According to r²SCAN+rVV10, Ca₂PdGa intermetallic (#160) has a mean Bader charge (Ca) of 1.14 e, a mean Bader charge (Pd) of -1.63 e and a mean Bader charge (Ga) of -0.66 e.
According to DFT (r2SCAN), YSc2AgC (P4/mmm) has a mean Bader charge (Y) of 1.64 e, a mean Bader charge (Sc) of 1.53 e, a mean Bader charge (Ag) of -2.30 e and a mean Bader charge (C) of -2.39 e.